Simulation summary

* elemental silicon, Ni in an interstitial position complexed with S at a substitutional site, defect charge +2, C1 point symmetry: RPBE at r²SCAN's lattice S-Ni bond distance at the defect in the 64-site cell with one k-point 2.181 Å